## Ni(iPr-dad)2 adsorbed on Ni/Si-terminated NiSi(111) precovered with 0.6 iPr-dad per nm², 1.54 nm² cell, iPr-dad: 1,4-diisopropyl-1,4-diazabutadiene
rev-vdW-DF2 results
remark: the layer rearranges into a higher form than its reference, and a lower one may exist
net Bader charge on the adsorbate: -0.85 e
work function change on adsorption: -0.73 eV
highest harmonic wavenumber of the adsorbate: 3080 cm-1